DFT results

We ran DFT (PBEsol) on Y2LuScO6 in R3 (remark: doubtful: it includes the strain energy of another functional's geometry) and found that its energy of mixing from YLuO3 and YScO3 in the R3c structure is 7.039 meV/atom.